Li2MgPb3 [P4/mmm], wavelength: 413, thickness: 10 by r²SCAN, for the best-conducting or the mean polarisation => lowest plasmon resonance energy (max-conductivity or avg. polarization) 12.76 eV
orthorhombic YBCl [Cmcm] by r²SCAN+rVV10 => magnetic moment per atom 0.0 Bohr magnetons per atom